Simulation summary

With transition-state theory on r²SCAN+rVV10, we obtain for (cyclopentadienyl)tris(dimethylamido)hafnium adsorbed on amorphous SiO2 with 4.1 OH per nm² (1.45 nm² cell, gas at 10 Pa) (remark: not checked against measurements; one patch of a glass that a learned potential made; the slab has a lower form) a log10 of the equilibrium fractional coverage by the intact molecule at 250 °C, ignoring reactions of -4.9. With transition-state theory on rev-vdW-DF2//r²SCAN+rVV10, we obtain for tetrakis(dimethylamido)hafnium adsorbed on a full inhibitor layer of trimethylamine (bound by NMe3 → C3H8N* + ½ H2; 3.4 per nm²), less one molecule per cell, on clean W(110) (1.48 nm² cell, gas at 10 Pa) (remark: not checked against measurements; with estimated vibrations) a log10 of the equilibrium fractional coverage by the intact molecule at 250 °C, ignoring reactions of -9.0. With transition-state theory on HSE06-D3(BJ)//r²SCAN+rVV10, we obtain for acetylacetone (enol) adsorbed on amorphous Si$_{3}$N$_{4}$ with 4.3×10¹⁴ cm⁻² NH$_{2}$ and 4.3×10¹⁴ cm⁻² NH (1.16 nm² cell, gas at 10 Pa) (remark: not checked against measurements; one patch of a glass that a learned potential made; the slab has a lower form) a log10 of the equilibrium fractional coverage by the intact molecule at 250 °C, ignoring reactions of -6.8. With transition-state theory on optB88-vdW//r²SCAN+rVV10, we obtain for ZrCl4 adsorbed on a full inhibitor layer of butanethiol (bound by BuSH → C4H9S* + ½ H2; 5.6 per nm²), less one molecule per cell, on bare TiN(100) (1.78 nm² cell, gas at 10 Pa) (remark: not checked against measurements; its electronic state is in doubt; the reference layer relaxed to a lower form; with estimated vibrations) a log10 of the equilibrium fractional coverage by the intact molecule at 250 °C, ignoring reactions of -8.4. Calculations on bis(cyclopentadienyl)ruthenium adsorbed on a full inhibitor layer of bis(dimethylamino)dimethylsilane (bound by SiMe2(NMe2)2 → SiC6H17N2* + ½ H2; 1.9 per nm²) on clean Ru(0001) (1.57 nm² cell, gas at 10 Pa) with transition-state theory on r²SCAN+rVV10 (remark: not checked against measurements; with estimated vibrations) yield a log10 of the equilibrium fractional coverage by the intact molecule at 250 °C, ignoring reactions of -5.7. Calculations on benzaldehyde adsorbed on OH-terminated amorphous Al$_{2}$O$_{3}$ (7.2 OH nm⁻²) (1.11 nm² cell, gas at 10 Pa) with transition-state theory on optB88-vdW//r²SCAN+rVV10 (remark: not checked against measurements; one patch of a glass that a learned potential made; the slab has a lower form) yield a log10 of the equilibrium fractional coverage by the intact molecule at 250 °C, ignoring reactions of -2.1. Calculations on tricarbonyl(cycloheptatriene)molybdenum adsorbed on a full inhibitor layer of butylphosphonic acid (bound by BuPO3H2 → PC4H10O3* + ½ H2; 5.9 per nm²), less one molecule per cell, on clean Mo(110) (1.54 nm² cell, gas at 10 Pa) with transition-state theory on r²SCAN+rVV10 (remark: not checked against measurements; the reference layer relaxed to a lower form; with estimated vibrations) yield a log10 of the equilibrium fractional coverage by the intact molecule at 250 °C, ignoring reactions of -9.3.